C6H6 on O-precovered Mo(110) (11.4 O/nm²), surface cell area 1.75 nm² by optB88-vdW//rev-vdW-DF2 (remark: the same calculation in rev-vdW-DF2 missed its lab check on clean surfaces; the layer has a lower arrangement that the search missed; the clean surface's cell may differ in width) => change in E_ads with respect to the pristine surface (positive = less strongly bound) 1.42 eV